DFT results

We ran PBEsol, for the best-conducting or the mean polarisation on Ca3GeN (Pm-3m, #221) (wavelength: 633, thickness: 10) (remark: above a zero of ε1 at 0.58 eV that is too damped to count) and found that its lowest plasmon excitation energy (polarization-averaged or polarized along the best-conducting direction) is 6.78 eV.
We ran r²SCAN, for the best-conducting or the mean polarisation on HfGeTe (P4/nmm, #129) (remark: above a zero of ε1 at 0.98 eV that is too damped to count) and found that its lowest plasmon excitation energy (polarization-averaged or polarized along the best-conducting direction) is 18.61 eV.